DFT results

Cs5Nb2S4Br9 (Immm) by HSE06 -> calculated widest band gap in the vicinity of the Fermi level 2.806 eV, calculated occupied-unoccupied gap 2.806 eV